DFT results

| Crystal | Symmetry | Functional | Remark | Result | expt. |
|---|---|---|---|---|---|
| NaCl-type lithium iodide | - | revPBE+D3 | of the electrons alone, at long wavelengths | refractive index 2.09; birefringence 0.000 | refractive index 1.96 (298 K, Eu-activated) |
| cesium tin(IV) iodide (Cs2SnI6) | Fm-3m | vdW-DF2 | - | theoretical band gap 0.00 eV | - |